Computed values

| crystal | symmetry | case | method | remark | isotropic ⁶⁹Ga hyperfine coupling a [MHz] | axial ⁶⁹Ga hyperfine coupling b (A∥ = a + 2b) [MHz] |
|---|---|---|---|---|---|---|
| wurtzite GaN | P63mc | P on N's site next to interstitial Be, charge +1, spin 1/2, about Cs symmetry, nucleus: Ga with 4 N at 1.94 to 2.09 Å and 1 Be at 2.40 Å, 2.4 Å from the atom with the most spin, mean of 2 alike | HSE06 | this charge is never the stable one; the isotropic part lacks core polarization | 11.9 | 17.1 |